{"compound": "CaMg2AgAu4", "space_group": "#166", "method": "r2SCAN meta-GGA", "reflection dip wavelength λ_dip [nm]": 700, "dip reflectivity R_dip [%]": 73}
{"compound": "YbPt", "space_group": "#62", "method": "r2SCAN meta-GGA", "incompressibility [GPa]": 94}
{"compound": "NaNpSe2", "space_group": "#166", "method": "r2SCAN+rVV10", "Nv at 300 K [cm^-3]": 1.8e+19, "E(VB) − E(VB−1) in the spin channel of the valence-band maximum [eV]": 0.20, "absolute energy difference between the majority- and minority-spin VBMs [eV]": 1.85}
{"compound": "Sr4CaMg3", "space_group": "#47", "method": "r2SCAN meta-GGA", "elastic shear modulus [GPa]": 8.4, "E-modulus [GPa]": 21.9, "Poisson ratio": 0.30, "ρ_calc [g/cm^3]": 2.41, "bulk modulus B [GPa]": 17.9, "AU": 4.1}
{"compound": "ErI2Br", "space_group": "#12", "method": "r2SCAN+rVV10", "ΔEf [eV atom⁻¹]": -1.8}
{"compound": "SrFeCoGe2", "space_group": "#119", "method": "r2SCAN meta-GGA", "d(log moment)/d(log volume)": 0.69, "bulk modulus B [GPa]": 64.6}
{"compound": "magnesium orthogermanate (Mg2GeO4)", "space_group": "#62", "method": "r2SCAN with spin–orbit coupling", "spin-orbit-induced spin splitting in the valence band [meV]": 0.00, "α (VB spin splitting) [eV Å]": 0.00, "conduction-band spin splitting [meV]": 0.00, "conduction-band spin-splitting coefficient α [eV Å]": 0.00}
{"compound": "InCrCl2F", "space_group": "#123", "method": "r2SCAN+U", "magnetic moment per atom [μB per atom]": 0.0}
{"compound": "FrFe(SeO4)2", "space_group": "#148", "method": "r2SCAN+U", "conduction-band effective mass [m0]": 14.00}
{"compound": "Rb2NaInO3", "space_group": "#67", "method": "r2SCAN shifted to the HSE06 gap", "static index of refraction (electronic only)": 1.75, "ε_inf": 3.06, "refractive index n (λ = 589 nm)": 1.80, "optical anisotropy Δn in the long-wavelength limit": 0.026, "birefringence (λ = 589 nm)": 0.030, "Abbe number": 17}
{"compound": "ordered In0.5Al0.5Sb", "space_group": "#160", "method": "r2SCAN+rVV10", "ab-plane effective electron mass [m0]": 0.15, "c-axis electron effective mass [m0]": 0.15}
{"compound": "LaZn4", "space_group": "#63", "method": "r2SCAN meta-GGA", "La 5d PDOS at EF (states/eV/La atom)": 1.32, "La 4f PDOS at EF (states/eV/La atom)": 0.093, "Zn 3d PDOS at EF (states/eV/Zn atom)": 0.010}
{"compound": "BaBON", "space_group": "P21/c", "method": "r2SCAN meta-GGA", "electron effective mass along b [m0]": 0.67, "electron effective mass along [100] [m0]": 0.72, "conduction-band effective mass normal to the (001) plane [m0]": 1.8}
{"compound": "Sc2Pd8Si", "space_group": "Immm", "method": "r2SCAN meta-GGA", "Sc 3d orbital occupancy per atom": 1.7, "centroid of the occupied Sc 3d PDOS (EF = 0) [eV]": -2.68, "Pd 4d orbital occupancy per atom": 9.3, "centroid of the occupied Pd 4d PDOS (EF = 0) [eV]": -3.05, "Si 3p orbital occupancy per atom": 2.7, "centroid of the occupied Si 3p PDOS (EF = 0) [eV]": -4.22}
{"compound": "V2Fe5SiB2", "space_group": "P4/mbm", "method": "r2SCAN meta-GGA", "incompressibility [GPa]": 292}
{"compound": "Cs3AcO3", "space_group": "#74", "method": "r2SCAN+rVV10", "O 2p orbital occupancy per atom": 5.0, "centroid of the occupied O 2p PDOS (E_VBM = 0) [eV]": -1.16}